r2SCAN+rVV10 predicts that the reaction O-[C4H12NSi]* + Hf(OiPr)4 → O-Hf(OiPr)3* + [C4H12NSi]OiPr (Hf(OiPr)4 = tetraisopropoxohafnium) at a full inhibitor layer of bis(dimethylamino)dimethylsilane (bound by SiMe2(NMe2)2 + H* → SiC4H12N* + C2H7N; 1.7 per nm²) on OH-terminated amorphous HfO2 (6.7 OH nm⁻²) (1.19 nm² cell) (remark: one patch of a glass that a learned potential made) has a shorter reacting Si–O bond distance at the saddle point of 1.79 Å, a d_long(Si-O) of the reacting pairs at the TS of 2.32 Å, a shorter reacting Hf–O bond distance at the saddle point of 2.05 Å and a d_long(Hf-O) of the reacting pairs at the TS of 2.19 Å.

r2SCAN+rVV10 gives the reaction O-[C3H9Si]* + Cu(hfac)2 → O-Cu(hfac)* + [C3H9Si]hfac (Cu(hfac)2 = bis(hexafluoroacetylacetonato)copper) at a full inhibitor layer of (dimethylamino)trimethylsilane (bound by SiMe3(NMe2) + H* → SiC3H9* + C2H7N; 2.8 per nm²) on OH-terminated amorphous SiO2 (4.1 OH nm⁻²) (1.45 nm² cell) (remark: one patch of a glass that a learned potential made; the slab has a lower form) a shorter reacting Si–O bond distance at the saddle point of 2.15 Å, a d_long(Si-O) of the reacting pairs at the TS of 2.19 Å, a shortest reacting Cu–O bond distance in the transition-state structure, of 3 of 1.97 Å and a reacting Cu-O distance at the transition state, longest of 3 of 2.30 Å.

r2SCAN+rVV10 gives the reaction O-[C10H23Si]* + MoO2Cl2 → O-MoOCl2(O[C10H23Si])* at a full inhibitor layer of (dimethylamino)dimethyl(octyl)silane (bound by SiMe2(nOct)(NMe2) + H* → SiC10H23* + C2H7N; 2.7 per nm²) on OH-terminated amorphous Al2O3 (7.2 OH nm⁻²) (1.11 nm² cell) (remark: an unconfirmed saddle; one patch of a glass that a learned potential made; the slab has a lower form) a shorter reacting Si–O bond distance at the saddle point of 1.94 Å, a d_long(Si-O) of the reacting pairs at the TS of 1.97 Å and a length of the reacting Mo–O bond in the transition-state structure of 2.05 Å.